Calculated properties

Task: estimate the r²SCAN result for a Zn atom (bonded to 4 O; 3.66 Å from the defect) at interstitial H (charge +1; as a hydroxyl; nearest metals Ga at 2.3 Å, Zn at 2.4 Å, Zn at 2.5 Å, Ga at 2.6 Å and Zn at 3.2 Å) in a-InGaZnO4 (cooling rate 3 K/ps) (remark: not checked against measurements; a learned potential made the glass; without the cell's charged background, about 0.2 eV higher per unit of positive charge; with the core hole its sign may differ).
Answer: initial-state Zn 1s binding-energy shift (relative to its element's mean in the defect-free film) -0.53 eV and initial-state Zn 1s binding-energy shift (relative to the same atom without the defect) -0.02 eV